DFT results

Compound & Symmetry & System & Theory & Result \\
\hline
Ti2TaNbC2 & P3m1 & - & HSEsol & average DOS within approximately ±0.4 eV of the Fermi level 0.512 states/eV per atom \\
CsTlTeSe2 & C2/m & (010) surface, 5.4 Å film & r²SCAN+rVV10 & surface energy γ 0.22 J/m^2 \\
BaYCo4P4 & P4/mmm & - & HSE06 & average DOS within approximately ±0.2 eV of the Fermi level 0.299 states/eV per atom \\
TaV2SnS8 & P2/m & - & BEEF-vdW & calculated band gap 0.00 eV \\
(10-10) Pb2Sn2S3Se surface & R-3m & t_film = 3.6 Å & HISS & calculated lowest direct band-gap energy E_dir 0.953 eV \\
Ca2Zn7Al & P-4m2 & - & HSE06 & average DOS within approximately ±0.4 eV of the Fermi level 0.378 states/eV per atom \\
In2Ga4P3Sb3 & P3m1 & neutral P vacancy defect (Vac_{P}) (next to 1 Ga and 3 In), 48-atom host supercell, chemical potentials taken from the elemental phases & GGA-PBEsol & formation energy E_f 2.15 eV \\
LiMn3Pt4Sn4 & P-43m & - & r²SCAN & heat of formation -0.57 eV atom⁻¹ \\